DFT results

TiPdNiSi (F-43m) / hybrid DFT (HSE06) (remark: doubtful: it includes the strain energy of another functional's geometry) / formation energy: -0.66 eV per atom
Al2NP (R3m, No. 160), at 7.5 GPa / hybrid DFT (HSE06) / calculated band gap: 0.33 eV
B1 cesium bromide / PET-OMAD-S (machine-learned potential) / volume: 46.4 Å³ per atom
GeZr3C3Sn (Amm2, No. 38) / hybrid DFT (HSE06) / formation energy: 0.26 eV per atom